Computed values

Formula, Space group, Method, Result
RbZnFe2Br8, "C2/m, No. 12", r²SCAN+U+rVV10, site-projected magnetic moment of Fe 3.71 Bohr magnetons
RbPbIBr2, "P4/mbm, No. 127", r²SCAN shifted to the HSE06 gap + SOC, computed offset of the absorption onset above the band gap 0.08 eV; direct absorption onset at α = 10 μm⁻¹ 2.41 eV; direct optical absorption coefficient α at λ = 589 nm 3.8 per μm; η_max of an ideal 0.5 μm thick solar cell (direct transitions only) 29.6 %
B2TeO6, P21/c, r²SCAN shifted to the HSE06 gap, direct absorption onset at α = 1 μm⁻¹ 5.40 eV; computed offset of the absorption onset above the band gap 0.17 eV; direct absorption onset at α = 10 μm⁻¹ 5.97 eV; direct optical absorption coefficient α at λ = 589 nm 0.00 per μm; η_max of an ideal 0.5 μm thick solar cell (direct transitions only) 0.0 %
Na3CuAs3, C2/m, DFT (r2SCAN), dip position in the reflection spectrum 530 nm; reflectivity at the dip wavelength 27 %